Simulation summary

| crystal | space group | case | method | remark | result |
|---|---|---|---|---|---|
| Ca₂Co₅Ge₄ (calcium cobalt germanide) | C2/m | - | PBEsol | - | mass density 6.390 g/cm³; mean nearest-neighbour distance 2.387 Å; a-axis length 11.85 Å; b-axis length 3.907 Å; c-axis length 8.458 Å; β (conventional cell) 118.0 deg |
| Mg3Au2Ag2 | R-3m | (0001) surface, 6.7 Å film | r2SCAN+SOC | - | DOS within ~0.2 eV of E_F 0.314 states/eV per atom |
| Mg₂Rh₂Al intermetallic | P4/mbm | (100) surface plane, 6.3 Å thin film | r2SCAN | - | mean nearest-neighbour distance 2.505 Å; slab thickness d between the centres of the outermost atoms 5.092 Å; smallest interatomic separation 2.355 Å |
| Bi₂Hf₄PSb | P3̄m1 | - | MACE-MPA-0 (machine-learned potential) | - | Hill-averaged shear modulus G_H 48.84 GPa; modulus of elasticity (Hill average) 127.5 GPa; stiffness matrix element C11 149.0 GPa; stiffness matrix element C12 74.54 GPa; stiffness matrix element C13 97.27 GPa; stiffness matrix element C33 152.0 GPa |
| PtNiCu₂Al₆ intermetallic | Cm | (010) surface plane, 6.2 Å thin film | HSE06 | - | calculated E_gap 0.00 eV |
| Al₂AsP | Pca2₁ | neutral Al monovacancy (next to 3 As and 1 P), 32-atom cell, μ_i = μ_i(pure element) | LDA | doubtful: it includes the strain energy of another functional's geometry | formation energy 3.33 eV |
| VIr₃ intermetallic | P6₃/mmc | (101̄0) surface plane, 9.4 Å thin film | r2SCAN+SOC | - | DOS within ~0.2 eV of E_F 0.743 states/eV per atom |
| La₂PdGa intermetallic | P4/mmm | (110) surface plane, 5.1 Å thin film | r2SCAN+SOC | - | DOS within ~0.2 eV of E_F 1.001 states/eV per atom |